Calculated properties

According to r2SCAN-D4//ωB97X-D3(BJ), the gas-phase dissociative electron attachment e⁻ + SnH3(OSiMe3) → SnH3⁻ + OSiMe3 (remark: not checked against measurements) has a 0 K thermochemical threshold energy of 1.98 eV. According to B3LYP-D4/C-PCM, Si(NH₂)₂F-N(SiH₃)₂(aq) (bond at the dash intact, prior to any attack) has a Si(central)–N(leaving) bond length of 1.726 Å. According to ωB97X-D3(BJ), gaseous Pt(CO)2 (name: dicarbonylplatinum) has a Pt partial atomic charge (Hirshfeld) of -0.04 e and a Hirshfeld charge q(CO) of each carbonyl ligand of 0.02 e. According to detailed balance with unit sticking on rev-vdW-DF2, RhF₆ adsorbed on the Rh(111) surface (remark: this method missed its lab check on binding energies) has a log10(k_des/s⁻¹) at 200 °C of -26.9, a log10(k_des/s⁻¹) at 300 °C of -19.5 and a log10(k_des/s⁻¹) at 400 °C of -14.4.